Computed values

## a parallel bilayer of BN midway between Ab Bc and Ab Ca stacking, sites lettered from the bottom, anions in capitals, in an applied vertical field D/ε0, positive upward, atoms held fixed
r²SCAN+rVV10 results
remark: not checked against measurements
energy relative to Ab Bc stacking at -2 V/nm: 3.83 meV per unit cell
energy relative to Ab Bc stacking at -1 V/nm: 4.18 meV per unit cell
energy relative to Ab Bc stacking at -0.4 V/nm: 4.38 meV per unit cell
energy relative to Ab Bc stacking at 0 V/nm: 4.52 meV per unit cell
energy relative to Ab Bc stacking at 0.4 V/nm: 4.66 meV per unit cell
energy relative to Ab Bc stacking at 1 V/nm: 4.86 meV per unit cell